Simulation summary

* AlH(CH3) adsorbed on Al/Ni-terminated NiAl(110) precovered with 8.5 CO per nm², 0.94 nm² cell: rev-vdW-DF2 (remark: the layer rearranges into a higher form than its reference, and a lower one may exist) minimum adsorbate–surface H–Ni distance 1.67 angstrom, r(Al–C) within the adsorbate 1.93 angstrom, r(C–H) within the adsorbate 1.10 angstrom, r(Al–H) within the adsorbate 1.74 angstrom